DFT results

We ran HSE on AgCd2AlSe4 (I-42m) and found that its theoretical min. direct gap is 1.86 eV.